Computed values

Q: What does r²SCAN+rVV10 give for a-In2O3–Ga2O3 (79 mol% In2O3, 21 mol% Ga2O3) (remark: a learned potential made the glass)?
A: The harmonic heat capacity at 500 K is 0.438 J g⁻¹ K⁻¹ and the harmonic heat capacity at 600 K is 0.450 J g⁻¹ K⁻¹.